compound, space group, case, functional, result
TiWAl6, P4/mmm, -, r²SCAN, electronic density of states near the Fermi level (within about 0.2 eV) 0.256 states/eV per atom; Voigt–Reuss–Hill shear modulus 106.2 GPa; E_VRH 253.2 GPa; C11 239.6 GPa; C12 118.0 GPa; C13 57.46 GPa
Ge2Si2C, R3m, -3% biaxial strain in the (0001) plane, optB86b-vdW, electronic density of states near the Fermi level (within about 0.2 eV) 0.225 states/eV per atom